According to rev-vdW-DF2, the sublimation 1/2 Ga2(C5H4N)2(Me)4(s) → GaC7H10N(g) (C5H4N has SMILES [c-]1ccccn1) (molecular crystal, space group C2/c, 4 formula units per primitive cell, an ordered model of a disordered crystal) (remark: this method missed its lab check on differences between like compounds) has a ΔZPE of sublimation of -7.6 kJ/mol.

At the r2SCAN+rVV10//rev-vdW-DF2 level, the reaction BH3* → BH2* + H* on Mo(110) precovered with 2.3 (Cp) per nm² (1.75 nm² cell) (remark: the same calculation in rev-vdW-DF2 missed its lab check on clean surfaces' barriers; the barrier may be too high, as the path starts above the reactants' lowest state) shows an Ea from the adsorbed reactant of 0.53 eV and an activation energy of the reverse reaction from the separately adsorbed products of 0.75 eV.

At the r2SCAN ΔSCF on r2SCAN+rVV10 geometries level, an F atom (in F5Mo; bonded to Mo, and to Cu of the surface; F-Mo 1.94 Å, F-surface Cu 2.14 Å; one of 2 alike) of the adsorbed product of the step MoF6 → MoF5* + F* on bare Cu(111) slab (coverage 1.14 per nm²) (remark: not checked against measurements; may be in another magnetic state; the product may have lower forms) shows a F 1s BE shift (after adding the work function of the surface without adsorbates, reference: F attached to Mo in MoF6 vapor) of -5.05 eV, a F 1s BE shift, initial-state part (adsorbate-free surface WF added, reference: F bonded to Mo in gas-phase MoF6) of -1.29 eV and an electronic relaxation part of the work-function-corrected fluorine 1s XPS shift vs. F attached to Mo in MoF6 vapour (Φ of the adsorbate-free surface added) of -3.76 eV.

At the r2SCAN molecular dynamics level, the recoil ejection of SO3 from the surface of monolayer of MoS2, then modified (S replaced by 2 O: 5.7 per nm²) (kick along the outward normal to the group SO3 as a whole with ligands that it shared with its neighbours, which has 1 S-O and 1 O-Mo bonds to the surface and whose S lies 0.71 Å below the highest atom, 1.40 nm² cell at 0 K, one trajectory after a recoil of 2.007 eV) (remark: may be off, as the trajectory didn't conserve energy well) shows a potential energy change ΔV at 29.04 fs along the trajectory of 1.08 eV, a potential energy change ΔV at 74.04 fs along the trajectory of 0.65 eV, a potential energy change ΔV at 122.04 fs along the trajectory of 0.30 eV, a potential energy change ΔV at 179.04 fs along the trajectory of 0.57 eV and a potential energy change ΔV at 236.04 fs along the trajectory of 0.81 eV.

At the ωB97X-D3(BJ) level, gas-phase ligand exchange between SnH3(CH3) and SiH4 to form SnH4 and SiH3CH3 shows a r_Si–C (new bond in product 2) of 1.87 Å, a Mayer bond order (MBO) of the newly formed Si–C bond in the second product of 1.10 and a partial atomic charge of silicon in the second product (Hirshfeld method) of 0.31 e.

At the PBE0-D3(BJ)//ωB97X-D3(BJ) level, the gas-phase protolysis TiHCpCl2 + H2 → TiH2CpCl + HCl (remark: the same calculation in ωB97M-V missed its lab check on activation energies; the saddle lies below the separated products) shows an enthalpic barrier at 298 K from infinitely separated reactants along the singlet reaction path of 162.9 kJ/mol.

At the RPBE on rescaled PBEsol geometries level, cubic NTi(553) surface (Fm-3m) (unreconstructed, vicinal to Ti-ended (111), lowest-energy edge termination in PBEsol at midway chemical potentials, whose least coordinated atom is Ti with 3 neighbours, with 0.67 more N atoms per period than the crystal and its terraces would have) (remark: not checked against measurements) shows an electron work function of 4.07 eV. Experiment gives NTi (Fm-3m) a work function of 4.7 eV.

At the r2SCAN level, a free-standing 0.69 nm thick (100) film of NbAs (I41md) (4 atomic layers) (remark: magnetic here, unlike the bulk, perhaps spuriously; functionals differ widely on its moments; another spin state competes) shows a density of states at the Fermi level of 0.547 states/(eV atom).

At the RPBE//r2SCAN+rVV10 level, the etch step (*Ge)2(*GeI)GeI + I(g) → (*Ge)2GeI2 + *GeI• (I• breaking the Ge-Ge dimer bond) on Ge(100)-(2×1), with one I on each dimer atom (1.28 nm² cell) (remark: r2SCAN+rVV10 missed its lab check on barriers; a barrierless path may exist; its electronic state is in doubt; semilocal DFT tends to lower or remove radicals' barriers; without the halogen atom's spin-orbit coupling) shows a transition state energy with respect to the separated reactants of 0.30 eV.

At the RPBE on rescaled r2SCAN geometries level, an added fluorine atom in amorphous W64B20N16 (mean over cells, without zero-point energy) (remark: not checked against measurements; one hop may have a higher saddle; a cell of the glass isn't fully settled; the settled glass's own saddles weren't calculated, which makes the barrier unsure; an unconverged hop may be higher; leaves out a cell with no converged saddle; for H in metallic glasses such barriers are mostly above the measured ones; a learned potential made the glass) shows an activation energy of permeability (per atom, from F2 gas) of 1.01 eV.

At the HSE06 level, copper on the gallium site near the interface of a-Al2O3 on a-InGa3Zn2O8 (0.4 Å into the amorphous InGa3Zn2O8 from interface 1, at a site bonded to 4 O) (remark: one site in one model; this method missed its lab check) shows an isotropic Cu-63 hyperfine coupling constant of the atom with the largest spin density, charge state +1 of -380.0 MHz.

At the HSE06 level, near-interfacial V_O defect containing 2 added H atoms, m-HfO2(001) on a-SiO2 (0.7 Å into the monoclinic HfO2 from interface 1) (remark: one site in one model; the passivant doesn't stay bonded at the defect; its depth differs with its charge) shows a total spin moment in charge state +3 of 1 Bohr magnetons and a maximum Hirshfeld spin moment on a single atom (Hf), charge state +3 of 0.37 Bohr magnetons.

At the r2SCAN level, substitutional Si on the Ru site in amorphous Ru50Ti50 (mean over sites) (remark: this method missed its lab check; a learned potential made the glass; sites were chosen for an easy hop of the host's atom) shows a difference in vacancy-mediated diffusion activation energy from Ru self-diffusion, taken as barrier difference less vacancy binding energy of -0.03 eV.

According to PBEsol, W substituting for Ru at the Σ9 (221)[1-10] symmetric tilt grain boundary in CsCl-type RuAl (one solute atom per 0.80 nm²) (remark: not checked against measurements) has an impurity segregation energy at the most favourable site with respect to a substitutional lattice site in bulk RuAl (negative = exothermic) of -1.04 eV.

At the r2SCAN+rVV10 level, wurtzite AlN with O on 6.25% of the anion sites and compensating vacancies on 2.08% of the cation sites ((0001) film at -3% biaxial strain, Al47N45O3 cell, lowest unconstrained path found for polarization reversal in 48 formula units) shows a volume per cation at the transition state of 20.19 Å³, a c/a at the transition state of 1.709 and a calculated band gap (at the transition state) of 4.05 eV.

At the r2SCAN level, rutile GeO2 (P42/mnm) with a 1.04% Cl fraction on the O sublattice (7.5×10²⁰ cm⁻³) (periodic array of neutral dopants, at the undoped r2SCAN lattice, no spin-orbit coupling) (remark: not checked against measurements) shows an EF − EC (rigid-band approximation, undoped host at the same electron concentration) of 0.896 eV and an electronic density of states at EF from the undoped band structure, rigidly filled with the same number of conduction electrons of 1.5e+21 per eV per cm³.

According to ωB97M-V/SMD//B3LYP-D4, the Si-Si oxidation step for SiGe in aqueous H2O2 (cluster model: Si(OH)3-Si(SiH3)2GeH3) (3 further explicit waters, etchant at 1 mol/L, an alternative to the lowest path found, multistep oxidation) (remark: this method missed its lab check; probably too high, as this functional overestimates saddles with a long O-O bond) has a maximum Gibbs energy rise from the reactants or any minimum to a later transition state at 25 °C of 106.6 kJ/mol.

According to transition-state theory on PBEsol, a single Bi adatom at a triangular-microfacet step edge (B step) on the (0001) face of Ru (remark: the same calculation in r2SCAN+rVV10 missed its lab check on barriers; only a scale, as the barrier is under 3 kT) has a single-path rate of terrace migration by hopping at 400 °C of 5.8e+10 s⁻¹.

At the DD-r2SCAN level, Hg on Ge's site in rutile GeO2 (P42/mnm) (net spin 0 μB at charge +2 and 1 μB at charge +1) (remark: such barriers missed their lab check, and real ones can be far lower) shows a classical hole-capture energy barrier from the crossing of the configuration-coordinate curves, initial charge +1 of 0.05 eV and a Marcus-theory energy barrier to hole capture, initial charge +1 of 0.05 eV.

At the r2SCAN level, I in an interstitial position (I(i)) in cubic Pd (Fm-3m) (under 1 bar of I2, if no compound forms) (remark: not checked against measurements; run without spin, though r2SCAN would give the crystal moments; the small cell strains the interstitial, raising its energy) shows a base-10 logarithm of the solid solubility of iodine at 100 °C in atoms per matrix atom of -61.1, a base-10 logarithm of the solid solubility of iodine at 400 °C in atoms per matrix atom of -35.7 and a base-10 logarithm of the solid solubility of iodine at 800 °C in atoms per matrix atom of -23.9.

At the rev-vdW-DF2 level, the reaction SiH2Cl2* → SiHCl2* + H* on Ni/Si-terminated NiSi(111) precovered with 2.6 PF3 per nm² (1.16 nm² cell) (remark: this method missed its lab check on clean surfaces' barriers; the barrier may be too high, as the path starts above the reactants' lowest state; the layer rearranges into a higher form than its reference, and a lower one may exist; it binds differently on the clean surface) shows a transition-state energy relative to that on the clean surface, both referenced to the gas phase of 0.53 eV.

According to LC-ωPBE, a regular Si-O bond near the interface of HfO2/nitrided SiO2 on Si(001) (1.4 Å into the amorphous SiO2 from interface 2, the first interface of SiO2 with HfO2, total charge 0, reaction: among the atoms of Si-O + a free H atom, a step that breaks Hf-O and Hf-O and forms Hf-O, Hf-O, Hf-O and O-H) (remark: one path at one site in one model; a more direct path may be much lower; the path may cross electronic states; may include a change elsewhere in the stack; not checked against measurements) has an energy of the TS with respect to the neutral site alone and an isolated hydrogen atom of 1.32 eV.

According to LAK on r2SCAN geometries, a Zn atom (bonded to 4 O and 1 H; to 4 O without the defect; 2.05 Å from the defect) at interstitial H (charge -1; as H on metal; nearest metals Zn at 1.6 Å, Zn at 1.9 Å, Zn at 2.1 Å, Zn at 3.0 Å and Zn at 3.1 Å) in amorphous InZnO_x (In/Zn = 1/5) (remark: such values missed their lab check; a learned potential made the glass; usually not the lowest form at this charge) has a ⁶⁷Zn NMR quadrupolar coupling parameter C_Q of -13.6 MHz.

At the G0W0@ωB97X-D3(BJ)//ωB97X-D3(BJ) level, gaseous VH4 (name: vanadium tetrahydride) (remark: not checked against measurements) shows a BE of occupied level 1 (levels counted from the highest, degeneracies grouped) of 9.9 eV, a BE of occupied level 2 (levels counted from the highest, degeneracies grouped) of 11.3 eV, a BE of occupied level 3 (levels counted from the highest, degeneracies grouped) of 11.4 eV, a BE of occupied level 4 (levels counted from the highest, degeneracies grouped) of 11.6 eV, a BE of occupied level 5 (levels counted from the highest, degeneracies grouped) of 11.8 eV and a BE of occupied level 6 (levels counted from the highest, degeneracies grouped) of 12.6 eV.

According to RPBE//rev-vdW-DF2, CH3N(CH3)CH2C(CH3)O adsorbed on Al/Cu-terminated θ-CuAl2(101) (remark: the same calculation in rev-vdW-DF2 missed its lab check) has an adsorption energy ΔE_ads (exothermic negative) of -0.48 eV and a formation energy relative to CH4(g), H2O(g), NH3(g) and H2(g) of 5.89 eV.

At the HSE06 level, Y_Mo–V_Te complex in free-standing monolayer 2H-MoTe2 shows a maximum stable defect charge q_max of 0.00 e and a lower limit of the stable charge-state range of -2 e.

At the HSE06-D3(BJ)//r2SCAN+rVV10 level, the etch step (*GeH)(*Si)2Si(OH) + HBr(g) → (*GeH)(*Si)2SiBr + H2O(g) (HBr replacing OH) on dimerized Si0.5Ge0.5(100) with OH at the Si end and H at the Ge end of each dimer, on alternating sides of the row (at the Si that starts bonded to O at 1.66, Si at 2.35, Si at 2.36 and Ge at 2.47 Å, whose 1.66 Å bond breaks, 1.22 nm² cell) (remark: r2SCAN+rVV10 missed its lab check on barriers; one random arrangement of the alloy) shows an activation energy from the adsorbed state of 0.62 eV, a TS energy relative to isolated reactants of 0.14 eV and a reverse barrier from the adsorbed products of 0.95 eV.

According to LAK on r2SCAN geometries, a Zn atom (bonded to 4 O; 2.97 Å from the defect) at an O vacancy holding one H (charge +1; as H on metal; the missing O was bonded to 1 Ga and 3 Zn; nearest metals Zn at 1.9 Å, Zn at 1.9 Å, Ga at 2.4 Å, Zn at 3.0 Å and Ga at 3.4 Å) in amorphous phase of In-Ga-Zn-O with 1:3:2 cation stoichiometry (remark: such values missed their lab check; a learned potential made the glass) has a ⁶⁷Zn NMR quadrupolar coupling parameter C_Q of 36.5 MHz.

According to r2SCAN, an O atom (bonded to 1 In, 2 Ga and 1 Zn; to 2 Ga and 1 Zn without the defect; 3.10 Å from the defect) at an O vacancy with one H 2.3 Å away (charge -1; as H on metal; the missing O was bonded to 1 In and 2 Ga; the metals nearest to the vacant site are Ga at 1.5 Å, Zn at 1.6 Å, Zn at 2.3 Å, Ga at 2.5 Å and Ga at 3.0 Å) in amorphous InGaZnO4 (remark: such values missed their lab check; a learned potential made the glass; metals trap two of the electrons, and in HSE06 such forms are almost never as stable as charge +1) has a ¹⁷O C_Q of 3.33 MHz and an electric-field-gradient (EFG) asymmetry η of 0.65.

According to rev-vdW-DF2, COOH adsorbed on a (111) iridium surface already carrying 1.2 ethylcyclopentadienyl ligands per square nanometer (1.61 nm² cell) has a smallest bond length between O of the adsorbate and Ir of the surface of 2.21 Å, a smallest bond length between C of the adsorbate and Ir of the surface of 1.98 Å, a length of the longest O-C bond within the adsorbed species of 1.34 Å and an oxygen–hydrogen bond length in the adsorbate of 0.98 Å.

According to harmonic transition-state theory on optB88-vdW//rev-vdW-DF2, the reaction Al(C2H5)3* → Al(C2H5)2* + C2H5* on Al-terminated Al3Ta(110) precovered with 17.9 Ta per nm² (1.4 nm² cell) (remark: the same calculation in rev-vdW-DF2 missed its lab check on clean surfaces' barriers; an adsorbed state may be short-lived; it may split as it lands; no saddle, as the path falls straight to the products; may be too fast, as any rise to the separated fragments isn't counted) has a log10 of the rate constant of the forward reaction in s⁻¹ at 200 °C of 13.0, a log10 of the rate constant of the forward reaction in s⁻¹ at 300 °C of 13.1 and a log10 of the rate constant of the forward reaction in s⁻¹ at 400 °C of 13.1.

According to r2SCAN, H diffusion along the coincidence interface of Mo(110) with bcc Ta(110) (matched at 9:8 surface cells, rotated by 19.5°, Ta strained by 1.1% and 1.1%) (remark: this method missed its lab check; an idealized interface; an atom of the conductor has entered the other material) has an energy penalty for substitutional occupancy by H relative to its most stable state there of 1.21 eV.